Task: estimate the LAK on r2SCAN geometries result for an O atom (bonded to 2 In and 1 Zn; 2.91 Å from the defect) at an O vacancy (charge 0; the missing O was bonded to 2 In, 1 Ga and 1 Zn; nearest metals In at 1.8 Å, Zn at 1.9 Å, Ga at 2.2 Å, In at 2.7 Å and Zn at 3.2 Å) in amorphous InGaZnO4 (remark: such values missed their lab check; a learned potential made the glass).
Answer: quadrupole coupling C_Q of ¹⁷O 4.84 MHz